A two-dimensional (2D) nanosheet of NiCO₅ [P1, No. 1] (layer number N = 1) was studied in r²SCAN+rVV10 (remark: doubtful: the run may have ended in a false, metastable or unconverged electronic or spin state), where its E_vac − E_CBM equals 5.68 eV.

Within HSE06, Ca₄S₃ [R3̄m, No. 166] (remark: doubtful: it includes the strain energy of another functional's geometry) is found to have a formation energy of -1.96 eV atom⁻¹.

A substitutional magnesium impurity at the zinc site in AuZnGe [F4̄3m, No. 216] (site fraction 1/8) was studied in PET-OMat-S (machine-learned potential), where its substitution energy E_sub equals -0.68 eV.

RbAgCdSe₂ [I4̄m2, No. 119] was studied in PBEsol, where its computed band gap Eg equals 0.60 eV.